| Crystal | Symmetry | Case | Functional | Density of states within about 0.2 eV of the Fermi level [states/eV per atom] |
|---|---|---|---|---|
| MgY₂Au | - | (110)-cut slab, ~8 Å thick | vdW-DF-cx | 1.069 |
| tetragonal Ca₅Zn₄Ge (110) surface | P4/mmm | 7.6 Å thick | HSEsol | 0.570 |
| hexagonal TaSn₂ | P6₂22 | - | optPBE-vdW | 0.503 |
| Hf3ZrC2N2 | C2/m | (010) surface, 8.1 Å film | PBEsol | 0.327 |